{"formula": "Ag2GeSn", "sg": "P4/mmm", "xc": "DFT-PBEsol", "E_f [eV/atom]": 0.10}
{"formula": "KCaScF6", "sg": "P-6", "xc": "DFT-PBEsol", "E_f [eV/atom]": -3.65}
{"formula": "K2GaCl5", "sg": "I4mm", "xc": "r2SCAN+D3(BJ)-ATM", "E_f [eV/atom]": -1.85}
{"formula": "Ba2AgAuSb2", "sg": "Pc", "xc": "r2SCAN+SOC", "remark": "doubtful: it includes the strain energy of another functional's geometry", "E_f [eV/atom]": -0.96}